First-principles data

According to PBEsol, Cu incorporated on the Ga sublattice (CuGa) in α-Ga2O3 (space group R-3c, rhombohedral) (neutral, 2 unpaired electrons) has a Cu-O bond length (3 nearest O atoms) of 1.97 Å, a force constant k of the Cu–O stretch (3 nearest O atoms) of 4.9 eV/Å², an interatomic distance r between Cu and its 4th–6th closest O atoms of 2.04 Å and a k_stretch(Cu–O) for the 4th–6th nearest O of 2.9 eV/Å².